First-principles data

## VZn2Al [P4/mmm], -1% biaxial strain in the (100) plane
PET-MAD-S 1.6 (machine-learned potential) results
energy relative to the unstrained cell: 1.829 meV/atom
mean in-plane stress, positive in tension: -2.148 GPa

## BaCs4Br6 [R-3c], +3.6% [11-20] uniaxial strain, lateral dimensions fixed
PET-MAD-S 1.6 (machine-learned potential) results
energy relative to the unstrained cell: 2.406 meV/atom
uniaxial stress, positive in tension: 0.472 GPa

## NbOCl3 [P42/mnm], -3.6% biaxial (001) strain at constant perpendicular cell length
rev-vdW-DF2 results
energy relative to the unstrained cell: 8.592 meV/atom
mean in-plane stress, positive in tension: -1.621 GPa

## SnTiBa2O6 [P4/mmm], (001) biaxial strain, ε = -1%
rigid-ion Morse (force field) results
energy relative to the unstrained cell: 2.265 meV/atom
mean in-plane stress, positive in tension: -2.757 GPa

## Sc4Y3N7 [C2/m], (001) biaxial strain, ε = -1.2%
DFT (PBE) results
energy relative to the unstrained cell: 4.871 meV/atom
mean in-plane stress, positive in tension: -4.970 GPa

## Hf2InLiO6 [R3], uniaxial [0001] strain of -2%
MACE-MPA-0 (machine-learned potential) results
energy relative to the unstrained cell: 2.358 meV/atom
uniaxial stress, positive in tension: -3.014 GPa

## NiPd2PtSi4 [Pm], -2.4% biaxial (001) strain at constant perpendicular cell length
PET-OMat-S (machine-learned potential) results
energy relative to the unstrained cell: 18.75 meV/atom
mean in-plane stress, positive in tension: -9.232 GPa

## Ti3Mo3C2N4 [P-3m1], +1.2% shear strain between [11-20] and [1-100]
PET-OMat-S (machine-learned potential) results
energy relative to the unstrained cell: 0.662 meV/atom
shear stress: 1.756 GPa

## ordered Sc0.5In0.5N [P4/mmm], +1% [110] uniaxial strain, lateral dimensions fixed
LAK results
energy relative to the unstrained cell: 0.811 meV/atom
uniaxial stress, positive in tension: 2.960 GPa

## ordered Ge0.5Si0.5C [P3m1], (11-20) biaxial strain, ε = +3.6%
GFN1-xTB (tight binding) results
energy relative to the unstrained cell: 37.55 meV/atom
mean in-plane stress, positive in tension: 13.43 GPa

## MoW3S2Se6, sheet, +3% biaxial strain in its plane
Stillinger-Weber (force field) results
energy relative to the unstrained cell: 23.78 meV/atom
mean in-plane stress, positive in tension: 3.889 N/m

## ordered Hf0.25Zr0.25Ti0.5Se2 [Pmm2], (001) biaxial strain, ε = -2%
CHGNet 0.3.0 (machine-learned potential) results
energy relative to the unstrained cell: 6.433 meV/atom
mean in-plane stress, positive in tension: -2.150 GPa